| crystal | symmetry | theory | remark | net spin moment [μB per atom] |
|---|---|---|---|---|
| Ta2MnB2 | No. 127 | DFT-r2SCAN | - | 0.00 |
| KNi2Sn5As3 | No. 160 | DFT-r2SCAN | - | 0.00 |
| KAlSi3O8 | No. 143 | DFT-r2SCAN | - | 0.00 |
| Li10Cu2BN5 | No. 166 | DFT-HSE06 | - | 0.00 |
| Co6NiRh | No. 187 | DFT-r2SCAN | - | 1.55 |
| Pb2TiSiO6 | No. 31 | DFT-r2SCAN | - | 0.00 |
| Gd2MgGe2 | P4/mbm | DFT-PBE | - | 0.00 |
| InS (indium(II) sulfide) | No. 166 | DFT-r2SCAN | - | 0.00 |
| LaCrN3 | No. 15 | DFT-r2SCAN | - | 0.00 |
| ScAsO4 (scandium orthoarsenate) | No. 88 | DFT-PBE | - | 0.00 |
| CuReO4 (copper(I) perrhenate) | No. 5 | DFT-r2SCAN | - | 0.00 |
| CeRhAl4Si2 | No. 123 | DFT-r2SCAN | the magnetic order is undecided | 0.00 |